Simulation summary

## FeCo2Ni2 (C2/m), (100) surface, 10.6 Å film
GGA-PBEsol results
work function Φ: 4.74 eV

## orthorhombic distrontium silicide (No. 62), (010) face, 7.7 Å thick film
GGA-PBE results
work function Φ: 2.71 eV

## orthorhombic MoSi6W2 (No. 21), (001) face, 13.3 Å thick film
vdW-DF results
work function Φ: 4.20 eV

## orthorhombic PdPtZn2 (No. 47), (110) face, 4.4 Å thick film
GGA-PBEsol results
work function Φ: 4.80 eV

## VSnS3Se (P21/m), sheet, 2 layers
PBE+D3(BJ) results
work function Φ: 5.60 eV

## orthorhombic AsNbPTa (No. 44), (010) face, 5.1 Å thick film
GGA-PBE results
work function Φ: 4.48 eV

## B2 YRh (Pm-3m), (110) surface, 19.1 Å film
GGA-PBEsol results
work function Φ: 3.64 eV

## rhombohedral BaSr4 (No. 166), (10-11) face, 10.9 Å thick film
GGA-PBEsol results
work function Φ: 2.44 eV

## CuNi, (001)-oriented film, ~8 Å slab cut parallel to {311} of the cubic parent structure, with Ag occupying the outermost Cu sites
GGA-PBEsol results
work function Φ: 4.46 eV

## tetragonal AgSeTe2 (No. 139), (100) face, 11.7 Å thick film
GGA-PBE results
work function Φ: 5.20 eV

## orthorhombic IrNiSi2 (No. 31), (100) face, 5.2 Å thick film
vdW-DF-C09 results
work function Φ: 4.77 eV

## orthorhombic Al2Cu (No. 71), (110) face, 9.0 Å thick film
LDA results
work function Φ: 4.22 eV

## B2CTe (P3m1), sheet, 2 layers
rev-vdW-DF2 results
remark: doubtful
work function Φ: 3.26 eV

## rock-salt hafnium nitride (No. 225), (110) face, 9.6 Å thick film
LDA results
work function Φ: 3.82 eV
experiment: HfN (Fm-3m): work function 3.7 eV

## monoclinic Al3AsBi3In (No. 8), (010) face, 6.6 Å thick film
LDA results
work function Φ: 4.86 eV

## hexagonal close-packed aluminum, (11-20) face, 7.1 Å thick film
LDA results
work function Φ: 4.18 eV
experiment: Al (Fm-3m): work function 4.26 eV